DFT results

At the HSE06 level, a La–La defect pair (La_Al–La_Al) in alpha-Al2O3 [#167] (in its lowest form at each charge) (remark: the supercell may bias an open shell's anisotropy; not checked against measurements) shows a linear strain dependence of the formation energy under in-plane biaxial tension on (001), defect charge +1, Fermi level pinned at the valence band edge of -1064 meV/%, a strain sensitivity of the defect formation energy under [100] uniaxial tensile stress, signed minimum over orientations (q = +1, Fermi level at VBM) of -424 meV/% and a strain coefficient of the formation energy (tension positive) for uniaxial loading along [100] with free lateral relaxation, most positive over orientations, charge +1, Fermi level at E_V of -341 meV/%.
According to LAK on r2SCAN geometries, α-Ga2O3 (R-3c) with Ti at 6.25% of the Ga positions and a dopant density of 2.6 × 10²¹ /cm³ (periodic array of neutral dopants, at the undoped r2SCAN lattice, site symmetry 1, no spin-orbit coupling) (remark: not checked against measurements; another form is close in energy, and other methods may prefer it) has a calculated mean in-gap impurity-band position ⟨E_IB⟩ − E_VBM (majority spin) of 3.87 eV, a calculated offset from the valence band maximum to the bottom of the majority-spin in-gap dopant band of 3.86 eV, a calculated top of the majority-spin in-gap impurity band relative to the VBM of 3.88 eV, an occupancy of the majority-spin in-gap impurity band of 100 %, a weight of the majority-spin in-gap impurity states on the Ti site of 88 % and a fraction of the majority-spin in-gap impurity band localized on the nearest neighbors of Ti of 6 %.
At the PBEsol level, Ruddlesden-Popper Sr4Ti3O10 with 2 Sn for Ti in 2 formula units (lowest arrangement found, stress-free, space group P21/c, the ideal Ruddlesden-Popper cell's axes a ≤ b, single domain at 0 K and fixed strain) (remark: the same calculation in r2SCAN+rVV10 missed its lab check; the Ruddlesden-Popper cell can't hold tilts that may lower it; functionals give different space groups) shows an average static dielectric constant of 93.0, a total (electronic + ionic) dielectric constant along a of 128, a b-axis static dielectric constant of 128 and a c-axis static dielectric constant of 22.3.
At the HSE06 level, a near-interface V_Si for SiO2 on polar-face 4H-SiC (model 3) (3.2 Å into the 4H-SiC from interface 1, the Si face, (0001), of 4H-SiC against SiO2, at a site bonded to 4 C) (remark: one site in one model; this method missed its lab check) shows an isotropic C-13 HFC of the atom with the most spin, q = -1 of 24.2 MHz.
At the r2SCAN on r2SCAN+rVV10 geometries level, an F atom (in F3S; bonded to S; F-S 1.60 Å) of reacted SF6 (split into F3S (on Ge), F (on Ge) and 2 × F (on Si)) on buckled-dimer Si0.5Ge0.5(100)p(2×2) surface without adsorbates (coverage 0.82 per nm²) (remark: one random arrangement of the alloy; other products may be lower; less sure, as electrons probably drifted into a level that the hole pulls down) shows a q_Bader(F) with the core hole (hole charge included) of 0.01 e and a screening electrons gained by the adsorbate with the core hole (Bader count, which overstates charge transfer) of 0.42.
According to r2SCAN+rVV10, a Pca2_1 HfO2 (100) slab in vacuum (6 cation layers) (polar axis c, 1×2 cell, bare, doped with 1 N for O and 1 F for O per 51 Å² cell, dopants in the middle layers) (remark: not checked against measurements; the doped film is only metastable) has an average bond-vector change from doping in the 1-from-surface cation layer, both-face mean of 0.01 Å, an average bond-vector change from doping in the 2-from-surface cation layer, both-face mean of 0.04 Å and an average bond-vector change from doping in the 3-from-surface cation layer, both-face mean of 0.09 Å.
At the PBEsol on rescaled r2SCAN geometries level, a free-standing (111) nanofilm (thickness 0.69 nm) of Al [#225] (3 atomic layers, with 7.3 Cl atoms/nm² adsorbed in an ordered layer on the top face, 300 K, current along [1-21]) (remark: not checked against measurements; partly reconstructed from the ideal cut; the adsorbed atoms are so close that they probably repel and overlap) shows a ballistic conductance normalized to the clean-film value in the same crystallographic direction of 1.07.
According to RPBE ΔSCF on r2SCAN+rVV10 geometries, an N atom (in C12H35HfN4; bonded to H, 2 C and Hf; donating an H bond to O; one of 3 alike) of reacted Hf(NEtMe)4 (turned into C12H35HfN4 (with H3 from the slab, on O)) on TiN(111) slab capped by a complete O plane in place of the next N plane, with one O–H bond per three capping O atoms (coverage 0.62 per nm²) (remark: its lab check passed, but had no case like this; an idealized termination; other products may be lower; the hole is probably overscreened in this small cell) has a BE(N 1s) relative to the Fermi edge with single-line experimental calibration of 400.86 eV and a XPS chemical shift of N 1s from the substrate component of 3.64 eV.
According to HSE06-D3(BJ) on r2SCAN+rVV10 geometries, one HF molecule on free-standing monolayer 1H-MoS2 with a vacancy of one Mo and three of its S neighbours (cut from the upper face) (remark: r2SCAN+rVV10 missed its lab check on the few such cases measured; the defect has reconstructed, with an atom moved to another site; one such state, which may not be the lowest) has an energy relative to the free gas, dissociated and chemisorbed of -0.27 eV.
At the HSE06 level, a substitutional Rh impurity at the Al site (Rh_Al) in Ga7AlAs8 [#216] (an ordered alloy) (remark: a lower state may be missing; unreliable, as a larger cell changes the relaxation energy greatly) shows a relaxation energy E_rel (electron capture, initial charge +1) of 0.17 eV and an avg. phonon energy (e⁻ capture at q = +1) of 20 meV.
At the r2SCAN+rVV10 level, the reaction O-H* + O-Sn(iPr)(NMe2)2* → (O)2Sn(iPr)(NMe2)* + HNMe2 (later ligand exchange; following O-H* + Sn(iPr)(NMe2)3 → O-Sn(iPr)(NMe2)2* + HNMe2; the grafted Sn is bonded to one O of the surface) on a-SiO2 at a surface coverage of 4.1 OH/nm² (1.45 nm² cell) (remark: may be largely strain; one patch of a glass that a learned potential made) shows a final-state Sn–O bond length (new bond) of 2.03 Å.
According to transition-state theory on r2SCAN+rVV10, the reaction B-O + HBr → B-Br + H-O of one molecule with one B-O bond in BPSG with an atomic ratio B:P:Si = 3:2:14 (modeled as Si28B6P4O75) (at one 1.38 Å bond picked for a low transition state, with the attacked B bonded to 3 O, and the leaving O to 1 B and 1 Si at an angle of 127° to the bond) (remark: not checked against measurements; the glass is a bond-switching model; no tunnelling or back reaction) has a log₁₀ A (pre-exponential factor A in s⁻¹, with zero-point correction, 25 °C) of 12.4, a log10 of the rate constant in s⁻¹ from the pre-reaction complex at 400 °C of 3.4, a base-10 logarithm of the per-bond reaction rate in s⁻¹ under equilibrium with the gas phase (p = 1 bar, T = 400 °C) of -0.3, a log₁₀ A (pre-exponential factor A in s⁻¹, with zero-point correction, 400 °C) of 12.5, a log10 of the rate constant in s⁻¹ from the pre-reaction complex at 900 °C of 7.3 and a base-10 logarithm of the per-bond reaction rate in s⁻¹ under equilibrium with the gas phase (p = 1 bar, T = 900 °C) of 2.2.
According to HISS, a Li–Li defect pair (Li_Zn–Li_Zn) in InGaZnO4 [#10] (with its cations ordered, net spin 0 μB at charge 0 and 1 μB at charge -1, in a metastable form at charge -1) (remark: this method missed its lab check) has a (0/-) thermodynamic transition level above the valence band edge of 1.37 eV and a (0/-) thermodynamic transition level below the conduction band edge of 2.68 eV.
At the r2SCAN with a full core hole level, an O atom (of a hydroxyl; neighbours Zn at 2.01 Å (which has 4 O), In at 2.17 Å (5 O); H at 0.968 Å; 0.97 Å from the defect) at interstitial H (charge +1; as a hydroxyl; nearest metals Zn at 2.4 Å, In at 2.7 Å, In at 2.8 Å, In at 3.0 Å and In at 3.5 Å) in indium zinc oxide (amorphous, 5 In per 1 Zn) (1 eV broadening, energy scale calibrated to ZnO's measured peak) (remark: such values missed their lab check; a learned potential made the glass) shows a X-ray absorption onset E_onset at the O K edge (0.25 Mb criterion) of 532.99 eV, a centre of gravity of the oxygen K-edge X-ray absorption spectrum over 528–548 eV of 539.33 eV, an E_peak (O K-edge XAS, peak 1 of 2) of 536.1 eV and an O K-edge XAS peak position (peak 2 of 2) of 542.2 eV.
According to rev-vdW-DF2, gaseous HfC16H38N2O4, the monomer of Hf2(C7H17N2O)2(OiPr)6 (C7H17N2O has SMILES CN(C)CC([O-])CN(C)C) (from the crystal with space group C2/c, 4 formula units per primitive cell, hypothetical packing copied from the Zr analogue, an ordered model of a disordered crystal) has a dipole moment magnitude of 2.94 D.
According to RPBE on rescaled r2SCAN geometries, a free-standing (112) nanofilm (thickness 1.17 nm) of Al3Hf [#139] (D022 structure, 5 atomic layers) (remark: not checked against measurements) has a formation energy per atom relative to the parent bulk crystal at 0 K of 0.260 eV/atom and an energy relative to bulk, normalised to the nominal surface area (T = 0 K) of 1.40 J/m^2.
At the HISS level, a Si–vacancy defect pair (Si_Al–Va_N) in wurtzite AlN [#186] (net spin 0 μB at charge -2 and 1 μB at charge -3) (remark: one charge is never the lowest (negative U); such values missed their lab check) shows a Franck–Condon energy E_FC in final charge state -2, from the ground-state geometry of initial charge state -3 of 1.13 eV and a Franck–Condon energy E_FC in final charge state -3, from the ground-state geometry of initial charge state -2 of 1.33 eV.
According to transition-state theory on PBEsol with r2SCAN+rVV10's prefactor, a single Fe atom adsorbed on the pristine β-Si3N4(0001) surface (remark: the same calculation in r2SCAN+rVV10 missed its lab check on barriers; the surface is metastable, as it has a lower form) has a single-path hopping rate in the most favorable direction at 25 °C of 7e-17 s⁻¹, a single-path hopping rate in the most favorable direction at 100 °C of 4.1e-11 s⁻¹, a single-path hopping rate in the most favorable direction at 250 °C of 0.00016 s⁻¹ and a single-path hopping rate in the most favorable direction at 400 °C of 0.69 s⁻¹.
At the r²SCAN level, a Ga atom (bonded to 4 O; 3.99 Å from the defect) at an O vacancy holding one H (charge +1; as H on metal; the missing O was bonded to 3 Ga; nearest metals Ga at 1.6 Å, Ga at 2.2 Å, Ga at 2.7 Å, Zn at 3.2 Å and Ga at 3.5 Å) in gallium zinc oxide (amorphous, 2 Ga per 1 Zn) (remark: not checked against measurements; a learned potential made the glass; without the cell's charged background, about 0.2 eV higher per unit of positive charge; with the core hole its sign may differ) shows an initial-state ΔBE(Ga 1s) vs. the Ga mean in the defect-free film of 0.09 eV and a Ga 1s binding energy shift without final-state effects, relative to the same atom in the absence of the defect of -0.10 eV.
At the ωB97M-V/SMD//B3LYP-D4 level, the fourth transition state in the aqueous cleavage of the Si-N bond of Si(NH2)2(OH)-NHSiH3 (a cluster model of silicon nitride) by acid hydrolysis with H3O⁺ (1 further explicit water, etchant at 1 mol/L, associative path; at this point: Si-N breaks) shows a Wiberg index of the scissile Si–N bond to the leaving group of 0.09, a central Si atomic charge (IAO) of 1.86 e and a net atomic charge of the leaving N from IAO population analysis of -1.01 e.
According to PBEsol, Al-doped polar orthorhombic HfO2 (Pca2₁) with Al on 12.5% of cation sites and charge-compensating vacancies on 3.12% of O sites ((111) film at 0% biaxial strain, one quasi-random Hf28Al4O62 cell, uniform polarization reversal with the polar and spacer layers swapping roles) (remark: not checked against measurements; a more distorted form of the stress-free polar phase is lower) has a ΔE between final and initial polarization states, E_final − E_initial, with dopants kept on their original sites of -23.7 meV per formula unit and a spontaneous polarisation along c, taken as half the switched charge of 34.1 μC cm⁻².
According to PBEsol on rescaled r2SCAN geometries, I bound to the Ir vacancy in IrSi [#62] (remark: not checked against measurements; the lowest interstitial has a host atom off its site, which may take a high barrier to reach; the small cell strains the interstitial, raising its energy) has a common logarithm of the vacancy content per matrix atom that puts half of the I in I–vacancy complexes at 100 °C of -32.8, a common logarithm of the vacancy content per matrix atom that puts half of the I in I–vacancy complexes at 400 °C of -18.1 and a common logarithm of the vacancy content per matrix atom that puts half of the I in I–vacancy complexes at 800 °C of -11.3.
According to PBEsol on HSE06 geometries, the Te–vacancy pair (Te_Si–Va_Si) in Si-I (charge 0, spin 1, about C3v symmetry, nucleus: Si with 4 Si at 2.36 Å, 3.95 Å from the atom with the most spin, mean of 3 alike) (remark: the ground state is unsure) has a Voronoi spin population of the atom of 0.023 electrons.
According to r²SCAN, K diffusion via vacancies in NiSi [#62] (on Si's site, paired with a vacancy of Si, axes b < a < c) (remark: not checked against measurements; an upper bound; activation energies built on it missed their lab check) has a migration energy along [010] of 1.09 eV, an upper limit on the migration energy for diffusion in all three dimensions of 2.22 eV and a maximum saddle-point energy of the dopant-moving jumps, with the lowest dopant–vacancy pair as zero of 0.39 eV.